Calculated properties

| compound | symmetry | case | functional | mean density of states in a window of roughly ±0.4 eV centred on E_F [states/eV per atom] |
|---|---|---|---|---|
| Mo₅Ge₃C | P6₃/mcm, hexagonal | Si(C), 1 in 4 | HSE06 | 0.571 |
| Hf6GaBi2 | P-62m | neutral Hf-on-Bi antisite, 27-atom cell | HSE06 | 0.427 |
| Au₇Bi | Fm3̄m, cubic | neutral Au(Bi), 32-atom cell | r²SCAN | 0.277 |
| Sc₈SnSb₅ | I4̄, tetragonal | As(Sb) (site 1 of 2), 1 in 10 | HSE06 | 0.797 |